Simulation summary

hydrogenated a-SiCN containing 39 atom % H (Si36N22C28H54 supercell), reaction Si-C + HF → Si-F + H-C of one molecule with one Si-C bond, at one 1.87 Å bond picked for a low transition state, with the attacked Si bonded to 4 C, and the leaving C to 1 H and 3 Si at angles of 85°, 104° and 123° to the bond, in the product by r2SCAN+rVV10 (remark: the glass is a bond-switching model) -> Si(attacked)–C(leaving) distance 2.99 angstrom, Si–F distance (attacked atom to the molecule's F) 1.63 angstrom, distance d(F–H) between the molecule's F and the H being transferred 2.13 angstrom, distance between the leaving-group carbon and the transferring hydrogen 1.09 angstrom